Crystal  Case  Method  Remark  Result
Si(001)/SiO₂/Al₂O₃ stack  Al atom (bonded to 4 O at 1.74 to 1.80 Å; 4.5 Å into the amorphous Al2O3 from the SiO2/Al2O3 interface nearest the channel's lower face) in a stack  HSE06 ΔSCF  atoms' shifts narrowly missed their lab check; one small model of the interface; the frozen core made Al's shifts 12% off in test molecules  Al 2p CLS vs. mean BE inside a-Al₂O₃ -0.41 eV
fully strained Al₀.₂₅Ga₀.₇₅N on (0001) GaN  Al atom (bonded to 4 N at 1.85 to 2.13 Å; 2.0 Å from the defect's centre; 0.7 Å into the Al0.25Ga0.75N from the interface at the Ga face (0001) of GaN) at interstitial H (charge +1; 2.7 Å into the Al0.25Ga0.75N from the interface at the Ga face (0001) of GaN) in a stack  HSE06 ΔSCF  atoms' shifts narrowly missed their lab check; one small model of the interface; the alloy is an ordered stand-in; the frozen core made Al's shifts 12% off in test molecules  Al 2p core-level shift relative to the same atom in the defect-free structure 0.98 eV